First-principles data

Si(100)-(2×1) surface made up of H–Si–Si–NH2 dimers with all NH2 groups on one side of the row, gain peak (mostly the antisymmetric C-H stretch of CH3 bonded to N; the higher in wavenumber of 2 such) in the infrared difference spectrum (after less before, reacting groups only, field normal to the surface, 20 cm-1 line width) of the step N-H* + Hf(NEtMe)4 → N-Hf(NEtMe)3* + HNEtMe, cell area 1.2 nm² by r2SCAN+rVV10 (remark: not checked against measurements; the product may have lower forms) => gain in integrated IR intensity per cell, taken as that of one line of matching height 20 km/mol